{"compound": "tetragonal Ba₂SnO₄(001) on cuprite Cu₂O(110)", "method": "r2SCAN+rVV10 with HSE06 band edges", "band offset VBM(Ba₂SnO₄) − VBM(Cu₂O) [eV]": -1.84, "band offset CBM(Ba₂SnO₄) − CBM(Cu₂O) [eV]": 0.625}
{"compound": "cubic RbCl(110) on monoclinic InTaO₄(110)", "method": "r2SCAN+rVV10 with HSE06 band edges", "band offset VBM(RbCl) − VBM(InTaO₄) [eV]": 0.0358, "band offset CBM(RbCl) − CBM(InTaO₄) [eV]": 0.969}
{"compound": "xenotime TbPO₄(110) on cubic BaSnO₃(100)", "method": "r2SCAN+rVV10 with HSE06 band edges", "remark": "4f levels left out", "band offset VBM(TbPO₄) − VBM(BaSnO₃) [eV]": -1.12, "band offset CBM(TbPO₄) − CBM(BaSnO₃) [eV]": 4.21}
{"compound": "cubic GaN(110) on rock-salt CdO(100)", "method": "r2SCAN+rVV10 with HSE06 band edges", "band offset VBM(GaN) − VBM(CdO) [eV]": 0.302, "band offset CBM(GaN) − CBM(CdO) [eV]": 2.43}
{"compound": "orthorhombic CaCl₂(010) on rhombohedral LaCuO₂(112̄0)", "method": "r2SCAN+rVV10 with HSE06 band edges", "band offset VBM(CaCl₂) − VBM(LaCuO₂) [eV]": -0.937, "band offset CBM(CaCl₂) − CBM(LaCuO₂) [eV]": 2.29}
{"compound": "palmierite-type Ba₃P₂O₈(0001) on hexagonal WS₂(0001)", "method": "r2SCAN+rVV10 with HSE06 band edges", "band offset VBM(Ba₃P₂O₈) − VBM(WS₂) [eV]": -0.248, "band offset CBM(Ba₃P₂O₈) − CBM(WS₂) [eV]": 5.31}
{"compound": "hexagonal MnTe(0001) on orthorhombic SrGd₂O₄(100)", "method": "r2SCAN+rVV10 with HSE06 band edges", "remark": "4f levels left out", "band offset VBM(MnTe) − VBM(SrGd₂O₄) [eV]": 0.0779, "band offset CBM(MnTe) − CBM(SrGd₂O₄) [eV]": -3.94}
{"compound": "tetragonal CdSiAs₂(101) on orthorhombic Rh₂S₃(100)", "method": "r2SCAN+rVV10 with HSE06 band edges", "band offset VBM(CdSiAs₂) − VBM(Rh₂S₃) [eV]": 0.266, "band offset CBM(CdSiAs₂) − CBM(Rh₂S₃) [eV]": 0.575}
{"compound": "P63/mmc MgMoN2(10-12) on Fd-3m Ge(110), fit 2", "method": "r2SCAN+rVV10 with HSE06 band edges", "band offset VBM(MgMoN₂) − VBM(Ge) [eV]": -0.110, "band offset CBM(MgMoN₂) − CBM(Ge) [eV]": 0.498}
{"compound": "tetragonal LaCuOSe(102) on cubic InP(110)", "method": "r2SCAN+rVV10 with HSE06 band edges", "band offset VBM(LaCuOSe) − VBM(InP) [eV]": 0.183, "band offset CBM(LaCuOSe) − CBM(InP) [eV]": 1.43}
{"compound": "monoclinic Al₂O₃(100) on cubic InP(110)", "method": "r2SCAN+rVV10 with HSE06 band edges", "band offset VBM(Al₂O₃) − VBM(InP) [eV]": -2.17, "band offset CBM(Al₂O₃) − CBM(InP) [eV]": 3.09}
{"compound": "monoclinic As₂Te₃(201) on tetragonal InGaSb₂(001) [zincblende (100)]", "method": "r2SCAN+rVV10 with HSE06 band edges", "band offset VBM(As₂Te₃) − VBM(InGaSb₂) [eV]": -0.750, "band offset CBM(As₂Te₃) − CBM(InGaSb₂) [eV]": -0.198}